Au3CuAg2 in C2/m
functional: DFT (PBEsol)
mean distance to the nearest neighbour: 2.794 Å
lattice constant a: 9.000 Å
lattice constant b: 3.948 Å
lattice constant c: 5.695 Å
β of the conventional cell: 108.6 °
mean distance from Cu to its 12 nearest neighbours: 2.813 Å

NbNi in P21/m, monoclinic, constrained to the NiHf lattice
functional: DFT (PBEsol)
mean distance to the nearest neighbour: 2.568 Å
mean distance from the Nb site to its 7 nearest neighbours: 2.675 Å